compound  space group  system  functional  calculated bandgap [eV]
HfTiB₂  Pmc2₁  biaxially strained by -3% in the (001) plane  LAK  0.00
MnSbS₃  R3̄  biaxially strained by -2.4% in the (0001) plane  vdW-DF-C09  0.34